Simulation summary

We ran AM05 on Cr2Pt intermetallic (Fd-3m) and found that its electronic DOS in a window of about ±0.2 eV centered on the Fermi energy is 1.108 states/eV per atom.

We ran GGA-PBEsol on Hf2RhCu3 intermetallic (P4mm) (under 4 GPa pressure) and found that its electronic DOS in a window of about ±0.2 eV centered on the Fermi energy is 0.499 states/eV per atom.

We ran rSCAN on YScAuAg (F-43m) and found that its electronic DOS in a window of about ±0.2 eV centered on the Fermi energy is 0.639 states/eV per atom and its mean magnitude of the group velocity on the Fermi surface is 4.631 10⁵ m/s.

When niobium aluminum carbide (NbAl2C2) (R-3m) is calculated with r²SCAN, the electronic DOS in a window of about ±0.2 eV centered on the Fermi energy is 0.248 states/eV per atom.

We ran HSE on MgZrNi2 intermetallic (Fm-3m) and found that its electronic DOS in a window of about ±0.2 eV centered on the Fermi energy is 0.533 states/eV per atom and its mean magnitude of the group velocity on the Fermi surface is 6.238 10⁵ m/s.

When CaZn2Ga3 intermetallic (P6/mmm) is calculated with TM, the electronic DOS in a window of about ±0.2 eV centered on the Fermi energy is 0.365 states/eV per atom.

When RuPt3 intermetallic (Pm-3m) is calculated with GGA-PBEsol, the electronic DOS in a window of about ±0.2 eV centered on the Fermi energy is 1.482 states/eV per atom, the mean magnitude of the group velocity on the Fermi surface is 3.402 10⁵ m/s, the direction-averaged Drude plasma frequency is 7.643 eV and the bulk resistivity × MFP, directional mean is 4.330 10⁻¹⁶ Ω m².

We ran GGA-PBEsol on strontium tin lead silicide (Sr2SnPbSi) (Pm) and found that its electronic DOS in a window of about ±0.2 eV centered on the Fermi energy is 0.414 states/eV per atom, its Voigt–Reuss–Hill shear modulus is 16.54 GPa, its modulus of elasticity (Hill average) is 43.24 GPa, its Poisson's ratio (Voigt–Reuss–Hill average) is 0.307, its longitudinal sound velocity vl (polycrystalline) is 3.189 km s⁻¹ and its polycrystalline transverse sound velocity is 1.682 km s⁻¹.

We ran SCAN on InNiBi intermetallic (F-43m) and found that its electronic DOS in a window of about ±0.2 eV centered on the Fermi energy is 0.379 states/eV per atom and its mean magnitude of the group velocity on the Fermi surface is 7.717 10⁵ m/s.

When VNi6Cd intermetallic (P4/mmm) is calculated with r2SCAN+rVV10, the electronic DOS in a window of about ±0.2 eV centered on the Fermi energy is 0.864 states/eV per atom.

We ran r2SCAN+SOC on Pb2SiGe3 (Cm) and found that its electronic DOS in a window of about ±0.2 eV centered on the Fermi energy is 0.079 states/eV per atom.

When Ir7In intermetallic (Fm-3m) is calculated with HSE (remark: doubtful), the electronic DOS in a window of about ±0.2 eV centered on the Fermi energy is 0.720 states/eV per atom.

When Hf3N (R-3c) is calculated with r²SCAN, the electronic DOS in a window of about ±0.2 eV centered on the Fermi energy is 0.627 states/eV per atom.

When cobalt tungsten fluoride (CoWF6) (R-3) (in the MnWF6 lattice) is calculated with LDA, the electronic DOS in a window of about ±0.2 eV centered on the Fermi energy is 0.750 states/eV per atom, the spin polarisation in the vicinity of the Fermi level is -100 % and the largest single-site spin moment (m_max) is 2.338 μ_B.

We ran r²SCAN on molybdenum aluminum silicide (MoAlSi) (Fdd2) and found that its electronic DOS in a window of about ±0.2 eV centered on the Fermi energy is 0.550 states/eV per atom, its direction-averaged Drude plasma frequency is 3.374 eV and its bulk resistivity × MFP, directional mean is 15.45 10⁻¹⁶ Ω m².

We ran HSE on calcium silver magnesium silicide (CaAgMgSi2) (I-4m2) and found that its electronic DOS in a window of about ±0.2 eV centered on the Fermi energy is 0.160 states/eV per atom.